Simulation summary

* HfTaCu₂Ge₄ in P4mm: r2SCAN electrons per atom (filled shells, Hf 5d) 3.3, band centre from the Fermi level (filled shells, Hf 5d) -2.85 eV, electrons per atom (filled shells, Ta 5d) 4.2, band centre from the Fermi level (filled shells, Ta 5d) -2.91 eV, electrons per atom (filled shells, Cu 3d) 9.7, band centre from the Fermi level (filled shells, Cu 3d) -3.67 eV